Calculated properties

InScY₆N₈ (C2/m) / LDA / directional harmonic mean hole mass ⟨1/mh*⟩⁻¹: 0.527 mₑ
AlSb (F4̄3m), +0.5% axial strain in the [111] direction / PBE+D3 / directional harmonic mean hole mass ⟨1/mh*⟩⁻¹: 0.175 mₑ; vs measured: unstrained AlSb (zincblende, F-43m): hole mass 0.4 m_e (300 K)
TaCu₃Se₄ (P4̄3m), at the lattice parameters of Cu₃TaS₄ / PBE / directional harmonic mean hole mass ⟨1/mh*⟩⁻¹: 0.582 mₑ
CdCsF₂I (Pmmm), (001) plane strained biaxially by +1% / PBEsol / directional harmonic mean hole mass ⟨1/mh*⟩⁻¹: 0.733 mₑ
Sr2SnS4 (Ama2), -2% uniaxial strain along [100] / PBEsol (remark: doubtful) / directional harmonic mean hole mass ⟨1/mh*⟩⁻¹: 0.809 mₑ
Sn5ZnO6 (Pmm2) / PBE+D3(BJ) / directional harmonic mean hole mass ⟨1/mh*⟩⁻¹: 1.067 mₑ
CdHgZn2Te4 (Cm), +3% uniaxial strain along [010], other dimensions held / PBE (remark: doubtful: the gap is so narrow that the bands may be inverted) / directional harmonic mean hole mass ⟨1/mh*⟩⁻¹: 0.068 mₑ
TiHfSr₂O₆ (C2/m) / optB88-vdW (remark: doubtful) / directional harmonic mean hole mass ⟨1/mh*⟩⁻¹: 1.785 mₑ